Simulation summary

At the DFT-r2SCAN level, orthorhombic Mg2(SeO3)F2 (Pnma, orthorhombic) shows an αe of 5.70, a Fröhlich coupling constant α for holes of 8.02 and a ⟨ħω_LO⟩ of 67 meV.
According to DFT-r2SCAN, Ag3Mg2SbO6 (P3112) (remark: signs depend on the cell's orientation) has a second-order non-linear optical coefficient d22 of 0.01 pm/V.
According to r2SCAN+rVV10, rhombohedral SrCaY4S8 (R3m, rhombohedral) (at 300 K) has a heat-carrier mean free path (median) of 62 nm, a thermal-conductivity-weighted median phonon group velocity of 2.4 km s⁻¹ and a median relaxation time of heat-carrying phonons of 23 ps.
At the r2SCAN+SOC level, Hg2BeTe3 (Cmc21) (remark: The undoped crystal's own electrons and holes change the coefficient by 10 μV/K or more up to 10¹⁸ per cm³ at 900 K, and the second set's often at heavier doping and lower temperature too. Those values hang on the gap, and on giving electrons and holes the same relaxation time. r2SCAN usually makes a gap too narrow. HSE06 gives these bands a gap of 0.93 eV) shows a Seebeck coefficient S of the undoped material at 300 K of -635 uV/K, a Seebeck coefficient S of the undoped material at 600 K of -354 uV/K and a Seebeck coefficient S of the undoped material at 900 K of -249 uV/K.